{"formula": "Hg₅S₂Se₂Te", "sg": "Imm2", "xc": "Stillinger-Weber (force field)", "remark": "without LO-TO splitting", "maximum zone-center phonon frequency (no LO-TO splitting) [cm⁻¹]": 338}
{"formula": "W₂Te₃S", "case": "ultrathin sheet, +3% equibiaxial in-plane strain", "xc": "r²SCAN", "computed minimum vertical band gap [eV]": 1.062}
{"formula": "lead scandium tantalum oxide", "sg": "Pmm2", "xc": "PBE", "volume [Å³ per atom]": 14}
{"formula": "tetragonal strontium hafnium oxide", "xc": "RPBE", "volume [Å³ per atom]": 14}